{"formula": "NbPt₂SSe₅", "sg": "P3m1, trigonal", "xc": "HSE06", "density of electronic states g(E) within roughly 0.2 eV on either side of the Fermi level [states/eV per atom]": 0.164}
{"formula": "Ti2VC3", "sg": "Immm", "xc": "HSE06", "density of electronic states g(E) within roughly 0.2 eV on either side of the Fermi level [states/eV per atom]": 0.243, "Voigt–Reuss–Hill shear modulus [GPa]": 225.9, "modulus of elasticity (Hill average) [GPa]": 541.5, "ν_VRH": 0.199, "longitudinal wave speed cL in a polycrystal [km s⁻¹]": 10.62, "transverse sound velocity vt of the polycrystalline aggregate [km s⁻¹]": 6.511}
{"formula": "CaAg₂Ge₂", "sg": "I4/mmm, tetragonal", "xc": "OFR2", "density of electronic states g(E) within roughly 0.2 eV on either side of the Fermi level [states/eV per atom]": 0.291}
{"formula": "PtSnTe₃S", "sg": "P3m1, trigonal", "case": "+0.5% uniaxial strain along [11-20]", "xc": "r2SCAN+D3(BJ)", "density of electronic states g(E) within roughly 0.2 eV on either side of the Fermi level [states/eV per atom]": 0.346, "energy relative to the unstrained structure [meV atom⁻¹]": 0.101, "uniaxial stress (tension positive) [GPa]": 0.304}
{"formula": "SrAl₂GaSi", "sg": "I4mm, tetragonal", "xc": "PBEsol", "density of electronic states g(E) within roughly 0.2 eV on either side of the Fermi level [states/eV per atom]": 0.462}
{"formula": "SnCN₂", "sg": "P6₃/mmc, hexagonal", "xc": "PBEsol", "density of electronic states g(E) within roughly 0.2 eV on either side of the Fermi level [states/eV per atom]": 0.059, "Voigt–Reuss–Hill shear modulus [GPa]": 18.38, "modulus of elasticity (Hill average) [GPa]": 50.20, "C11 [GPa]": 76.00, "C12 [GPa]": 43.89, "C13 [GPa]": 54.35}
{"formula": "PdCu4Sb", "sg": "F-43m", "xc": "PBEsol", "density of electronic states g(E) within roughly 0.2 eV on either side of the Fermi level [states/eV per atom]": 0.395, "Voigt–Reuss–Hill shear modulus [GPa]": 33.86, "modulus of elasticity (Hill average) [GPa]": 94.20, "C11 [GPa]": 181.3, "C12 [GPa]": 125.7, "C44 [GPa]": 38.64}
{"formula": "MgScPt", "sg": "Cmcm", "case": "-3% biaxial strain in the (001) plane", "xc": "PBEsol", "density of electronic states g(E) within roughly 0.2 eV on either side of the Fermi level [states/eV per atom]": 0.625, "energy relative to the unstrained structure [meV atom⁻¹]": 19.25, "direction-averaged in-plane stress σip (positive for tension) [GPa]": -5.609}
{"formula": "Rh2Sn3Ge", "sg": "Fmm2", "xc": "TPSS", "density of electronic states g(E) within roughly 0.2 eV on either side of the Fermi level [states/eV per atom]": 0.409}
{"formula": "Sn₃S₃Se₂Te", "sg": "P3m1, trigonal", "xc": "vdW-DF3-opt2", "density of electronic states g(E) within roughly 0.2 eV on either side of the Fermi level [states/eV per atom]": 0.221}
{"formula": "HgScAu₂Si₂", "sg": "P6̄m2, hexagonal", "case": "+4.5% biaxial strain in the (0001) plane", "xc": "PBEsol", "density of electronic states g(E) within roughly 0.2 eV on either side of the Fermi level [states/eV per atom]": 0.302, "energy relative to the unstrained structure [meV atom⁻¹]": 38.59, "direction-averaged in-plane stress σip (positive for tension) [GPa]": 6.983}
{"formula": "CaFe₂Al₃", "sg": "P4/mmm, tetragonal", "case": "+3.38% shear strain between [110] and [001]", "xc": "HSE06", "density of electronic states g(E) within roughly 0.2 eV on either side of the Fermi level [states/eV per atom]": 0.239, "spin polarization near EF [%]": 1.58, "highest spin magnetic moment among all atomic sites [μ_B]": 2.771, "energy relative to the unstrained structure [meV atom⁻¹]": 3.054, "shearing stress [GPa]": 1.784}
{"formula": "PtTe₅", "sg": "Cmmm, orthorhombic", "case": "at 1.5 GPa", "xc": "LDA (VWN)", "density of electronic states g(E) within roughly 0.2 eV on either side of the Fermi level [states/eV per atom]": 0.336}
{"formula": "NbRuCuAl", "sg": "F4̄3m, cubic", "xc": "r2SCAN-L", "density of electronic states g(E) within roughly 0.2 eV on either side of the Fermi level [states/eV per atom]": 0.942, "mean Fermi velocity ⟨vF⟩ [10⁵ m/s]": 2.488}
{"formula": "Ti₅Mo₄Al", "sg": "P4/mmm, tetragonal", "xc": "LDA (VWN)", "density of electronic states g(E) within roughly 0.2 eV on either side of the Fermi level [states/eV per atom]": 1.336}
{"formula": "HfTiN", "sg": "P4/nmm, tetragonal", "xc": "LAK", "density of electronic states g(E) within roughly 0.2 eV on either side of the Fermi level [states/eV per atom]": 0.508}
{"formula": "CuInGe", "sg": "F4̄3m, cubic", "xc": "LAK", "density of electronic states g(E) within roughly 0.2 eV on either side of the Fermi level [states/eV per atom]": 0.199, "mean Fermi velocity ⟨vF⟩ [10⁵ m/s]": 8.784}
{"formula": "CaMgSi₂Al", "sg": "I4̄m2, tetragonal", "xc": "r2SCAN+D3(BJ)", "density of electronic states g(E) within roughly 0.2 eV on either side of the Fermi level [states/eV per atom]": 0.362}
{"formula": "LaTiAu₂Ga", "sg": "I4̄m2, tetragonal", "xc": "HISS", "density of electronic states g(E) within roughly 0.2 eV on either side of the Fermi level [states/eV per atom]": 0.441, "Voigt–Reuss–Hill shear modulus [GPa]": 33.21, "modulus of elasticity (Hill average) [GPa]": 89.96, "C11 [GPa]": 137.1, "C12 [GPa]": 87.91, "C13 [GPa]": 86.09}
{"formula": "rutile MoO₂", "case": "+3.6% shear strain between [110] and [001]", "xc": "PBEsol+SOC", "density of electronic states g(E) within roughly 0.2 eV on either side of the Fermi level [states/eV per atom]": 0.464, "highest spin magnetic moment among all atomic sites [μ_B]": 1.714, "largest magnitude of the atomic orbital moment μL [μ_B]": 0.080}
{"formula": "LiMoCl₆", "sg": "R3̄, rhombohedral", "xc": "v2-sregTM", "density of electronic states g(E) within roughly 0.2 eV on either side of the Fermi level [states/eV per atom]": 0.564, "spin polarization near EF [%]": 100, "highest spin magnetic moment among all atomic sites [μ_B]": 0.913}
{"formula": "1T-VSe2", "sg": "P-3m1", "case": "-2% uniaxial strain along [0001]", "xc": "r2SCAN+rVV10", "density of electronic states g(E) within roughly 0.2 eV on either side of the Fermi level [states/eV per atom]": 0.539, "mean Fermi velocity ⟨vF⟩ [10⁵ m/s]": 1.861, "spin polarization near EF [%]": 83.17, "highest spin magnetic moment among all atomic sites [μ_B]": 1.321}
{"formula": "Sc₂HfCu", "sg": "P4/mmm, tetragonal", "case": "+1% uniaxial strain along [001], other dimensions held", "xc": "HSE06", "density of electronic states g(E) within roughly 0.2 eV on either side of the Fermi level [states/eV per atom]": 0.907, "mean Fermi velocity ⟨vF⟩ [10⁵ m/s]": 3.031, "energy relative to the unstrained structure [meV atom⁻¹]": 0.954, "uniaxial stress (tension positive) [GPa]": 1.361}
{"formula": "ZrTiSe₂Te₂", "sg": "P3m1, trigonal", "xc": "rVV10", "density of electronic states g(E) within roughly 0.2 eV on either side of the Fermi level [states/eV per atom]": 0.365, "Voigt–Reuss–Hill shear modulus [GPa]": 18.48, "modulus of elasticity (Hill average) [GPa]": 46.42, "C11 [GPa]": 81.49, "C12 [GPa]": 21.36, "C13 [GPa]": 14.82}